Computed values

Q: What does WC give for Zn2Sn2PBiSb2 in C2 (remark: doubtful: it includes the strain energy of another functional's geometry)?
A: The mixing energy relative to Zn2Sn2PSb3 and Zn2Sn2PBi3 in the C2 structure is -2.473 meV per atom.